Calculated properties

amorphous InGaZnO$_{4}$ cooled from the melt at 3 K/ps, Zn atom (with a share of the trapped electrons; neighbours O at 1.89 and 1.95 Å; nearest metal Ga at 2.34 Å; 2.74 Å from the defect) at interstitial H (charge -1; as a hydroxyl; nearest metals Ga at 2.4 Å, Zn at 2.5 Å, Ga at 2.5 Å, Zn at 2.7 Å and Zn at 2.8 Å)
functional: r2SCAN
remark: such values missed their lab check; a learned potential made the glass; it may ionize in a larger cell; metals trap two of the electrons, and in HSE06 such forms are almost never as stable as charge +1; includes a lasting rearrangement of the glass
quadrupole coupling C_Q of ⁶⁷Zn: 47.3 MHz
field-gradient asymmetry η: 0.72